According to DFT-PBEsol, monoclinic (P21/c) ZrO2 with Sc on 6.25% of the cation sites and compensating vacancies on 1.56% of the O sites (clamped to the polar phase's (001) plane at -2% biaxial strain, in its own lowest orientation, one quasi-random Zr30Sc2O63 cell) (remark: not checked against measurements) has a shortest edge of the pseudocubic cell of 4.949 Å, a middle edge of the pseudocubic cell of 5.141 Å and a longest edge of the pseudocubic cell of 5.373 Å.

At the LAK on r²SCAN geometries level, an O atom (bonded to 2 In and 1 Ga; 3.39 Å from the defect) at interstitial H (charge -1; as H on metal; nearest metals Zn at 1.7 Å, Ga at 1.8 Å, Ga at 3.0 Å, Zn at 3.3 Å and Ga at 3.3 Å) in melt-quenched amorphous InGaZnO4 (quench rate 3 K/ps) (remark: such values missed their lab check; a learned potential made the glass; usually not the lowest form at this charge; includes a lasting rearrangement of the glass) shows a quadrupole coupling C_Q of ¹⁷O of 3.43 MHz.

At the DFT-r2SCAN level, one impact of a neutral 35 eV Ar atom on bromine-terminated silicon (100) in the 2×1 reconstruction (one Br at each end of every dimer) (incident along the normal, aimed at a point 0.1 Å from the highest Si atom, on a line that passes 0.77 Å from Br 2.1 Å above the top and 0.10 Å from Si at the top, slab at 0 K, at the moment of the greatest force on the projectile) (remark: not checked against measurements; one trajectory, not a mean) shows a potential energy (relative to the slab at rest and the projectile far away) of 19.35 eV.

According to r²SCAN+rVV10, the etch step *ReO2 + *O → ReO3(g) (the Re is an adatom, and takes O from the terrace) on O-covered Re(0001) (8.6 O atoms per nm² on the terrace) (1.05 nm² surface cell) (remark: not checked against measurements; a higher saddle may lie on the way) has an activation barrier of 1.34 eV and a reverse barrier (from the adsorbed products) of 0.49 eV.

According to ωB97M-V//ωB97X-D3(BJ), gaseous NiCl2(AsH3) (name: (arsine)dichloronickel) (remark: spin-contaminated) has a Cl 3p share of the orbital emptied by vertical ionization of 43 %, a As 4p share of the orbital emptied by vertical ionization of 25 %, a Ni 3d share of the orbital emptied by vertical ionization of 16 %, a As 4s share of the orbital emptied by vertical ionization of 8 %, a H 1s share of the orbital emptied by vertical ionization of 4 % and a root-mean-square radius of the orbital emptied by vertical ionization of 2.2 Å.

According to DFT-r2SCAN, ZrO2 (Pca2₁) doped with Ge at 6.25% of the cation sublattice ((111) film, biaxial strain ε = -2%, one quasi-random cation arrangement in a Zr30Ge2O64 cell) (remark: not checked against measurements) has a mean static permittivity (at fixed strain) of 30.3, a static permittivity normal to the film (at fixed strain) of 33.6, a mean optical permittivity of 4.96, a static permittivity along the long axis a (at fixed strain) of 20.2, a static permittivity along b (at fixed strain) of 29.6 and a static permittivity along the polar axis c (at fixed strain) of 41.0.

At the B3LYP-D4/C-PCM level, the first transition state in the aqueous cleavage of the Si-Si bond of Si(OH)2F-SiH3 (a cluster model of silicon) by F⁻ (3 further explicit waters, etchant at 1 mol/L, associative path; at this point: Si-F forms) shows a Si-Si distance (bond to the leaving group) of 2.329 Å, a magnitude of the imaginary frequency of 106 cm-1, a Si-F distance (forming bond) of 2.364 Å and an angle between the forming bond and the bond to the leaving group of 73 degrees.

According to rev-vdW-DF2 with HSE06 band edges, a Si atom occupying an In lattice site (Si_In) in ZB InAs (using elemental reference phases for the atomic chemical potentials) (remark: not checked against measurements) has a formation energy with Fermi level in mid gap of 0.18 eV and a most stable charge with Fermi level in mid gap of 1 e.

According to PBEsol ΔSCF on r²SCAN geometries, Cl on O's site next to interstitial H in alpha-Al2O3 [R-3c] (charge 0, atom: O with 3 Al at 1.83 to 1.92 Å, 2.7 Å from the defect) (remark: such values missed their lab check) has a core-level O 1s binding-energy shift (relative to the perfect crystal) of -0.50 eV.

According to PBE0-D3(BJ)//ωB97X-D3(BJ), the gas-phase reaction MoOCl4 + Si(OH)(OSiH3)3 → MoO(OH)Cl3 + SiCl(OSiH3)3 (second reactant: a molecular model of a lone silanol; surface modeled: silica) (remark: not checked against measurements) has an activation enthalpy at 298 K (from separated reactants, singlet path) of 50.5 kJ/mol.

At the DFT-HSE06 level, F-decorated O vacancy near the interface of amorphous Al2O3 on amorphous InGaZn4O7 (d_int = 0.1 Å (in a-Al2O3, from interface #1)) (remark: one site in one model; shallow levels aren't counted) shows a stable charge across the gap of amorphous InGaZn4O7 of 1 e.

According to PBE0-D3(BJ)//ωB97X-D3(BJ), gaseous NiS (name: nickel monosulfide) (remark: the singlet is spin-contaminated, so the true gap is probably about twice this) has an electronic energy of the singlet relative to the triplet of 0.27 eV.